DFT results

PBE+D3(BJ) predicts that BaSeS (010) [Cc] (9.6 Å thick film) has an electron affinity χ of 3.1 eV. DFT-PBEsol predicts that the (11-20) surface of Mg2AsCl [R3m] (10.9 Å film) has an electron affinity χ of 3.8 eV. DFT-PBE predicts that AlScSb₂ (11-20) [R3m] (4.5 Å thick film) (remark: doubtful: the cells may differ in a second way, such as a distortion that only some of them made, so their differences needn't come from the stated change) has an electron affinity χ of 4.0 eV. DFT (LDA) predicts that an ultrathin sheet of arsenic triselenide [P2₁/c] (thickness 1 layer) has an electron affinity χ of 4.1 eV. DFT-PBEsol predicts that Ga₃PSb₂ (010) [Imm2] (19.0 Å thick film) has an electron affinity χ of 4.4 eV. DFT-PBE gives Hg₃SSeTe (11-20) [P3m1] (6.7 Å thick film) an electron affinity χ of 4.6 eV. PBE+D4 predicts that α-cesium chloride (110) (5.6 Å thick film) has an electron affinity χ of 1.1 eV. PBE0@PBE gives a sheet of CdBiO2Cl an electron affinity χ of 3.0 eV. DFT-HSE06 gives copper indium telluride (11-20) [P3m1] (6.6 Å thick film) an electron affinity χ of 4.2 eV. DFT-PBEsol gives CdGePAs (11-20) [R3m] (8.1 Å thick film) an electron affinity χ of 4.7 eV. optB88-vdW gives AlIn₂As₃ (100) [I-4m2] (8.4 Å thick film) an electron affinity χ of 3.9 eV. PBE0@PBE predicts that zinc silicon nitride (11-20) [P3m1] (6.1 Å thick film) has an electron affinity χ of 3.4 eV. DFT-PBE predicts that the (11-20) surface of LiCuClBr [P3m1] (9.7 Å film) has an electron affinity χ of 3.0 eV. DFT (LDA) gives the (010) surface of Li4AlTaO6 [Amm2] (15.5 Å film) an electron affinity χ of 2.4 eV. DFT-PBE gives the (100) surface of α-CdSO4 [Pmn21] (6.5 Å film) an electron affinity χ of 4.5 eV. DFT-r2SCAN gives an ultrathin sheet of Sc₂Ge₂S₅ [P-3m1] (2L) an electron affinity χ of 5.0 eV.